compound	symmetry	case	functional	remark	result
W4S4Te3Se	Cm	ε = -2.4% along [010], all other strain components zero	rev-vdW-DF2	-	energy relative to the unstrained cell 8.062 meV/atom; uniaxial stress, positive in tension -5.155 GPa
CaPb3	Pm-3m	-2% biaxial strain in the (001) plane	DFT-LDA	-	energy relative to the unstrained cell 4.014 meV/atom; mean in-plane stress, positive in tension -1.198 GPa
NpCu4Al8	I4/mmm	+3% (001) biaxial strain	PET-OMat-S (machine-learned potential)	-	energy relative to the unstrained cell 16.45 meV/atom; mean in-plane stress, positive in tension 5.475 GPa
zircon-type LuVO4	I41/amd	[110] axis strained uniaxially by -0.5%	r2SCAN meta-GGA	-	energy relative to the unstrained cell 0.177 meV/atom; uniaxial stress, positive in tension -0.425 GPa
Sb4S3	R-3m	-1% (0001) biaxial strain	r2SCAN+rVV10	-	energy relative to the unstrained cell 1.039 meV/atom; mean in-plane stress, positive in tension -0.687 GPa
Hg2PoTe	P4/mmm	+3% uniaxial strain along [110], other dimensions held	HSE06 hybrid DFT	doubtful	energy relative to the unstrained cell 6.799 meV/atom
CaTiGe2O7	C2	-1% biaxial strain in the (001) plane	DFT (PBEsol)	-	energy relative to the unstrained cell 1.556 meV/atom; mean in-plane stress, positive in tension -1.760 GPa
ZrMo3S8	Imm2	+2% (010) biaxial strain	rev-vdW-DF2	-	energy relative to the unstrained cell 10.31 meV/atom; mean in-plane stress, positive in tension 4.412 GPa
YCu2Sn2	P4/nmm	ε_biax = +2% in the (001) plane, all other strains zero	MACE-MPA-0 (machine-learned potential)	-	energy relative to the unstrained cell 7.836 meV/atom; mean in-plane stress, positive in tension 2.843 GPa
Hg4SSe2Te	R3m	-0.75% (10-10) biaxial strain	SevenNet-0 (machine-learned potential)	-	energy relative to the unstrained cell 0.484 meV/atom; mean in-plane stress, positive in tension -0.334 GPa
ScAlCl6	-	two-dimensional (2D) nanosheet, biaxially strained in plane by +0.75%	PET-OMat-S (machine-learned potential)	-	energy relative to the unstrained cell 0.589 meV/atom; mean in-plane stress, positive in tension 0.294 N/m
HfTiS3Se	Cm	+5.4% shear deformation between [001] and [010]	rev-vdW-DF2	-	energy relative to the unstrained cell 9.394 meV/atom; shear stress 2.803 GPa